DFT results

Within LDA, a bilayer of MoSiGeN4 (N-Si-N-Mo-N-Ge-N from the bottom) on MoSiGeN4 (N-Ge-N-Mo-N-Si-N from the bottom) in AbBcBbA CbBaBbC stacking (site letters run upward through the stack, cations lowercase and anions uppercase) (remark: not checked against measurements) is found to have a valence-band maximum (VBM) vs. vacuum above the slab of -5.877 eV and a CB edge position vs. top vacuum level of -4.557 eV. An O atom (bonded to 2 Ga and 1 Zn; 2.72 Å from the defect) at an O vacancy holding one H (charge +1; as H on metal; the missing O was bonded to 2 Ga and 1 Zn; nearest metals Ga at 1.7 Å, Zn at 3.0 Å, Ga at 3.0 Å, Ga at 3.2 Å and Ga at 3.5 Å) in amorphous gallium-zinc oxide (2:1 Ga:Zn) was studied in r²SCAN (remark: not checked against measurements; a learned potential made the glass; includes a lasting rearrangement of the glass; without the cell's charged background, about 0.2 eV higher per unit of positive charge; with the core hole its sign may differ), where its initial-state O 1s core-level shift (CLS) from the mean O binding energy in the defect-free film equals -0.37 eV and its O 1s binding energy shift in the initial-state approximation, relative to the same atom without the defect equals -0.20 eV. Within r²SCAN ΔSCF on r²SCAN+rVV10 geometries, a C atom (bonded to 3 H and N; one of 6 alike) of intact adsorbed SiH(NMe2)3 on fluorinated m-HfO2(-111) at a coverage of 18.3 F atoms nm⁻² (adsorbed at an areal density of 0.76/nm²) (remark: its lab check passed, but had no case like this; the surface is metastable, as it has a lower form; a bond of the surface opens) is found to have a C 1s binding energy (referenced to the vacuum level of the adsorbate-free surface, calibrated to one measured line) of 293.08 eV. The Al(Si)-Zn(Si) associate in diamond cubic silicon (lowest-energy configuration for each charge state) was studied in DD-r²SCAN, where its minimum principal component of the elastic dipole tensor for q = 0 (positive = expansive) equals -2.5 eV, its intermediate eigenvalue of the elastic dipole tensor in charge state 0 (positive for lattice expansion) equals 5.4 eV and its largest eigenvalue of the defect force-dipole tensor at charge 0 (positive when the defect expands the lattice) equals 12.0 eV. Within ωB97X-D3(BJ), Rh(hfac)(CO)2 + HI → RhH(hfac)I(CO)2 (gas phase, oxidative addition) (hfac: hexafluoroacetylacetonate) is found to have a reaction entropy change ΔS at 298 K and a pressure of 1 bar of -147.4 J/(mol K) and a zero-point vibrational energy contribution to the heat of reaction of 10.8 kJ mol⁻¹. Within HSE06, the Pt_Si–H complex near the Si(001)/Si3N4 interface (distance from interface 1 into the Si: 3.9 Å) (remark: one site in one model; shallow levels aren't counted) is found to have an equilibrium charge state at EF = E_VBM of Si of 1 e and a q at EF = E_CBM of Si of -1 e. a 2-atom Pd cluster on Pt(111) (lowest form found, unreacted with the surface) was studied in PBEsol (remark: the same calculation in r2SCAN+rVV10 missed its lab check), where its binding energy per atom relative to isolated adatoms (positive = bound) equals 0.10 eV, its single-atom removal energy, referenced to an isolated adatom on the surface equals 0.20 eV, its energy per atom relative to the bulk metal equals 0.68 eV and its average energy per atom needed to remove all atoms of the cluster from the surface to vacuum as free atoms equals 3.77 eV. The band of the rock of CH3 bonded to N (the 2nd highest in wavenumber of 4 such; one mode per cell) at the reacting site after the step Hf(NMe2)4 → Hf(NMe2)3* + NMe2* on bare iridium (111) substrate (cell area 1.0 nm²) was studied in r²SCAN+rVV10 (remark: the product may have lower forms), where its proportion of the band due to the named motion equals 76 %.